Computed values

Compound; Symmetry; System; Functional; Result
MoVP2I2; P-6m2; -; r²SCAN+rVV10; "theoretical density 5.205 g/cm3; avg. NN distance rNN 2.541 Å; lattice parameter along the a axis 3.699 Å; lattice parameter c 12.45 Å; mean bond length between the I site and its 3 nearest neighbours 2.811 Å"
tetragonal cesium lead iodide dibromide; P4/mmm; -; DFT (LDA); "theoretical density 5.048 g/cm3; avg. NN distance rNN 3.168 Å; lattice parameter along the a axis 5.779 Å; lattice parameter c 6.174 Å; mean bond length between the I site and its 2 nearest neighbours 3.087 Å"
cubic Ba1 Hf1 O6 Sr1 Ti1; F-43m; (001) in-plane biaxial strain of -0.8%; DFT-PBEsol; "theoretical density 6.973 g/cm3; avg. NN distance rNN 2.143 Å; minimum first-shell distance around Sr 2.834 Å; largest Sr–ligand distance in the first coordination shell 2.852 Å; strain perpendicular to the (001) plane 0.460 %"
trigonal C3 N3 Nb1 V5; P3m1; -; DFT-PBE; "theoretical density 6.338 g/cm3; avg. NN distance rNN 2.070 Å; lattice parameter along the a axis 2.975 Å; lattice parameter c 14.55 Å; mean bond length between the V site and its 6 nearest neighbours 2.088 Å"
trigonal C3 Ge3 Pb1 Si5; P3m1; -; DFT-PBE; "theoretical density 4.801 g/cm3; avg. NN distance rNN 2.089 Å; lattice parameter along the a axis 3.642 Å; lattice parameter c 18.11 Å; mean bond length between the Pb site and its 3 nearest neighbours 2.281 Å"
Pd3Co2NiSi3; Pm; -; DFT-PBEsol; "theoretical density 8.621 g/cm3; avg. NN distance rNN 2.294 Å; lattice parameter along the a axis 5.960 Å; unit-cell edge length b 3.508 Å; lattice parameter c 6.068 Å; lattice angle β of the conventional cell 118.3 degrees"
tetragonal ZrHfO4 (zirconium hafnium oxide); P-4m2; -; DFT (LDA); "theoretical density 8.640 g/cm3; avg. NN distance rNN 2.065 Å; lattice parameter along the a axis 3.547 Å; lattice parameter c 5.097 Å; mean bond length between the Hf site and its 4 nearest neighbours 2.061 Å"
monoclinic InGaAlN3 (indium gallium aluminum nitride); Cc; -; DFT-PBEsol; "theoretical density 5.724 g/cm3; avg. NN distance rNN 1.941 Å; lattice parameter along the a axis 5.650 Å; unit-cell edge length b 9.799 Å; lattice parameter c 5.651 Å; lattice angle β of the conventional cell 109.9 degrees"